Simulation summary

r²SCAN+rVV10 run on amorphous SiO2 slab bearing 4.1 OH per square nanometer of surface, band of the O-H stretch of hydrogen-bonded OH bonded to Si (the 2nd highest in wavenumber of 3 such; one mode per cell) at the reacting site after the step O-H* + SiMe3(OEt) → O-SiMe2(OEt)* + CH4, in-plane cell area of 1.5 nm² (remark: such values missed their lab check in r2SCAN+rVV10; one small patch, and a learned potential made the glass; the product may have lower forms) finished: harmonic vibrational frequency = 3382 1/cm, harmonic wavenumber with deuterium substituted for hydrogen = 2467 1/cm